Simulation summary

Calculations on C11b Ni2Ta with DFT-PBEsol yield a K_0 of 237 GPa.
Calculations on CuInZrSe2S [Pnma] with r2SCAN+rVV10 yield a lowest formation energy of an A_B + B_A antisite defect pair of 1.69 eV.
Calculations on K3PtO4 [C2/m] with DFT-r2SCAN yield an E_form of -1.2 eV per atom.
Calculations on Ag16Al7B8Se32Tl [P-4] with HSEsol yield a calculated energy gap of 1.9 eV.
Calculations on Cu32MgO32Sr15 [C2] with B3LYP yield a calculated energy gap of 3.4 eV.
Calculations on In2O6TiZn [R3] with r2SCAN+rVV10 yield a G-modulus of 71 GPa and a Young's modulus of 190 GPa.
Calculations on BiNi2O6Sc [R3] with DFT-HSE06 yield a calculated energy gap of 2.3 eV.
With r2SCAN+rVV10, we obtain for DyLiO2 [Pnma] an E_form of -3.2 eV per atom.
With r2SCAN+rVV10, we obtain for the (10-11) surface of Hf2(CN2)N2 [P-3m1] a surface energy per unit area of 1.2 J/m^2.
Calculations on Ca3Zr4O4 [P-3m1] with DFT-r2SCAN yield a G-modulus of 65 GPa and a Young's modulus of 165 GPa.
With r2SCAN+rVV10, we obtain for the (001) face of La2MgN4Si [P21/m] a semilocal ionization energy of 2.96 eV and an EA (semi-local DFT) of 1.60 eV.
With DFT-r2SCAN, we obtain for CsCuP2S6 [I4/mcm] (spin-paired calculation) a density of 2.26 g cm⁻³ and an E_coh of 3.38 eV per atom.
Calculations on O47SeSn4V16 [P1] with DFT-HSE06 yield a calculated energy gap of 2.8 eV.
With DFT-r2SCAN, we obtain for C2NbTa [P63/mmc] a density of 10.57 g cm⁻³, an E_coh of 7.74 eV per atom and a Fermi-level density of states of 0.346 per eV per atom.
Calculations on the (01-12) surface of Ag6Ga7O14 [R-3] with DFT-r2SCAN yield a surface energy per unit area of 1.2 J/m^2.
Calculations on the (120) face of H4Li4Rh [I4/m] with DFT-PBEsol yield an E_vac − E_F of 1.6 eV.